First-principles data

cubic perovskite CsCaBr3 (Pm-3m, cubic); r²SCAN+rVV10; net magnetic moment 0.00 μB/atom
(01-15) Y4Mg3Tl surface (R-3m, rhombohedral); DFT-r2SCAN; surface energy 1.11 J/m2